BaSr<sub>2</sub>CaS<sub>4</sub> (Cmmm), -3% biaxial strain in the (001) plane, other dimensions held / MS0 (remark: doubtful) / effective mass of electrons 0.43 mₑ
NaHfPO5 (C2/c) / r²SCAN / effective mass of electrons 1.03 mₑ
PbSiCl6 (Fm-3m) / LDA / effective mass of electrons 0.30 mₑ
C8H18N2Te4 (C2/m), at 2 GPa / revTPSS / effective mass of electrons 1.16 mₑ
MgBe<sub>4</sub>SSe<sub>4</sub> (R3m), +1% biaxial strain in the (10-10) plane / EV93 / effective mass of electrons 0.43 mₑ
hexagonal barium fluoride / EV93 / effective mass of electrons 0.66 mₑ
Ba<sub>2</sub>ZnS<sub>3</sub> (Pnma), +1.6% biaxial strain in the (001) plane / GGA-PBEsol / effective mass of electrons 0.56 mₑ
C4H6O2 (Fdd2) / r2SCAN+D3(BJ) / effective mass of electrons 1.67 mₑ
Mg<sub>2</sub>Zn<sub>2</sub>Se<sub>3</sub>Te (C2) / r²SCAN / effective mass of electrons 0.18 mₑ
Sn3Si2GeN8 (Cm), at 5 GPa / HSE / effective mass of electrons 0.29 mₑ
Na<sub>2</sub>I<sub>3</sub>Br (C2/m) / GGA-PBEsol / effective mass of electrons 0.36 mₑ
MoW<sub>3</sub>Te<sub>8</sub> (Imm2), +1% biaxial strain in the (010) plane / LAK / effective mass of electrons 0.62 mₑ
Cd<sub>2</sub>Be<sub>2</sub>SeTe<sub>3</sub> (P3m1) / r²SCAN / effective mass of electrons 0.18 mₑ
TlLuTe2 (P63/mmc) / r2SCAN+SOC / effective mass of electrons 0.35 mₑ
Ga<sub>2</sub>Se<sub>2</sub>Te (I4<sub>1</sub>md), -0.75% biaxial strain in the (001) plane / HSE (remark: doubtful) / effective mass of electrons 0.38 mₑ
LiBrF6 (R-3m) / optB88-vdW (remark: doubtful) / effective mass of electrons 2.58 mₑ
W4S3Se5 (Pm), +1.6% biaxial strain in the (001) plane, other dimensions held / rev-vdW-DF2 (remark: doubtful) / effective mass of electrons 0.48 mₑ
V<sub>2</sub>CoIrSi<sub>2</sub> (P-4m2) / mBJ (remark: doubtful) / effective mass of electrons 0.38 mₑ
BaHfNb2O8 (P-3m1) / optPBE-vdW / effective mass of electrons 1.02 mₑ
wolframite-type magnesium tungsten oxide (P2/c), +1% biaxial strain in the (001) plane, other dimensions held / r2SCAN+rVV10 / effective mass of electrons 2.21 mₑ
C18H10Cl2O2S2 (P-1) / r2SCAN+D3(BJ) (remark: doubtful) / effective mass of electrons 5.47 mₑ
CaTa2O6 (P4/mmm) / GGA-PBEsol (remark: doubtful) / effective mass of electrons 0.40 mₑ
CdSiN<sub>2</sub> (I-42d), -1.2% biaxial strain in the (001) plane / GLLB-SC / effective mass of electrons 0.32 mₑ
wolframite indium tantalate (P2/c), +1% biaxial strain in the (010) plane / GGA-PBEsol / effective mass of electrons 1.02 mₑ